First-principles data

[DFT-r2SCAN] ZnHgTi2O6 in R3, +2.4% [0001] uniaxial strain: calculated smallest direct gap = 2.861 eV
[PET-OMAD-S (machine-learned potential)] NbMoB2 in Amm2: shear modulus (Hill average) = 162.9 GPa, Young's modulus (Hill average) = 402.0 GPa, Poisson's ratio (Hill average) = 0.234, longitudinal speed of sound in a polycrystal = 7.566 km/s, transverse speed of sound in a polycrystal = 4.458 km/s, elastic Debye temperature = 668.3 K
[DFT-r2SCAN] CdSbO2Cl in P2_1/m (remark: without LO-TO splitting): highest zone-center phonon frequency = 615 cm⁻¹
[RPA@r2SCAN] AgCuO2 in Pmmm (remark: doubtful: it includes the strain energy of another functional's geometry): formation energy = -0.4 eV per atom
[DFT-PBEsol] In3GaN2Sb2 in Cm: density of states within about 0.4 eV of the Fermi level = 0.192 states/eV per atom
[SCAN] Sc4S3 in R-3m (remark: doubtful: it includes the strain energy of another functional's geometry): formation energy = -1.8 eV per atom
[PET-OMAD-S+D3(BJ) (machine-learned potential)] BeHg4Te5 in I-4 (remark: without LO-TO splitting): highest zone-center phonon frequency = 450 cm⁻¹
[DFT-PBEsol] MgCdZn2O4 in Pmm2: lowest optical phonon at the zone centre (negative if imaginary) = 71.31 cm⁻¹
[r2SCAN+rVV10] IrRhAl2 in Fm-3m: formation energy = -1.1 eV per atom
[r2SCAN+rVV10] Nb2IrCo3 in R-3m, using the Zr2IrCo3 cell parameters: net magnetic moment = 1.0 μB per atom
[PET-MAD-S 1.6 (machine-learned potential)] AgAlSTe in Cc: formation energy = -0.7 eV per atom
[DFT-PBEsol] Sc4ZrCu in P4/mmm: lowest optical phonon at the zone centre (negative if imaginary) = 67.05 cm⁻¹, resistivity from phonons at 300 K (in the basal plane) = 64.60 μΩ cm, resistivity from phonons at 300 K (along c) = 144.6 μΩ cm, electron-phonon coupling constant λ = 0.641, electrons' mean free path at 300 K = 2.170 nm